Within rVV10, a (11-20) film of MgHgI2 (about 8 Å thick (on the ordered crystal's own axes)) is found to have a theoretical VBM–CBM gap of 1.95 eV.
The (001) surface of YCoAl2 (Cmcm) (10.5 Å film) was studied in HSE06 hybrid DFT (remark: doubtful), where its vacuum work function equals 3.96 eV.
Within r2SCAN meta-GGA, the (110) surface of LaYAg2 (Fm-3m) (10.4 Å film) is found to have a vacuum work function of 3.00 eV.
Within HSE06 hybrid DFT, a Ca atom occupying an In lattice site (CaIn) in Bi2Te3-type In2Te3 (on 1 of 14 sublattice sites) (remark: doubtful: it includes the strain energy of another functional's geometry) is found to have an energy of substitution of -2.38 eV.
A neutral Sr vacancy in SrCa4Ag2 (P21/m) (28-atom cell) was studied in HSEsol, where its density of states within about 0.4 eV of the Fermi energy equals 0.680 states/eV per atom.
LaCdGa3 (F222) was studied in r2SCAN meta-GGA, where its density of states within about 0.4 eV of the Fermi energy equals 0.313 states/eV per atom.
The (110) surface of Ru2PtCuAl2 (P4/mmm) (8.5 Å film) was studied in r2SCAN+rVV10+SOC, where its theoretical VBM–CBM gap equals 0.00 eV.
Within HSE06 hybrid DFT, a Sn atom occupying a Ga lattice site (SnGa) (site 2 of 7) in ordered In0.125Ga0.875P0.625As0.375 (Pm) (on 1 of 28 sublattice sites) (remark: doubtful: it includes the strain energy of another functional's geometry) is found to have an energy of substitution of 2.13 eV.
CaMg2S3 (P-3m1) was studied in DFT (PBEsol), where its conduction-band effective mass equals 0.47 m₀.
La4HfAs5 (I4) was studied in HISS (remark: doubtful: the cell isn't fully relaxed), where its density of states within about 0.4 eV of the Fermi energy equals 0.194 states/eV per atom.
A (001) slab of CuBiO3 (P21/c) (16.7 Å thick film) was studied in HSE06 hybrid DFT, where its E_surf equals 0.27 J m⁻².
Within r2SCAN meta-GGA, Ni2HfGe2 (P4/nmm) is found to have a lattice parameter a of 3.765 angstrom, a c of 10.19 angstrom, a mass density of 10.15 g/cm^3, a mean nearest-neighbour distance of 2.411 angstrom and a min. internuclear distance of 2.261 angstrom.
C substituting for N (site 1 of 4) in InAl3N4 (P21) (1 in 16) was studied in r2SCAN meta-GGA, where its energy of substitution equals 4.61 eV.
A Cd atom occupying a Cu lattice site (CdCu) in Ni3CuO (Pm-3m) (on 1 of 8 sublattice sites) was studied in HSE06 hybrid DFT (remark: doubtful: the cell isn't fully relaxed), where its density of states within about 0.4 eV of the Fermi energy equals 0.422 states/eV per atom.
Within evGW@r2SCAN, Rb3ZnH5 (I4/mcm) is found to have a theoretical widest gap in the density of states around E_F of 6.450 eV and a theoretical ε(lowest unoccupied) − ε(highest occupied) of 6.450 eV.
Within HSE06 hybrid DFT, CuCdGaS3 (Cm) is found to have a lattice parameter a of 12.92 angstrom, a b lattice parameter of 3.866 angstrom, a c of 5.577 angstrom, a mass density of 4.511 g/cm^3, a mean nearest-neighbour distance of 2.324 angstrom and a conventional-cell β of 115.4 °.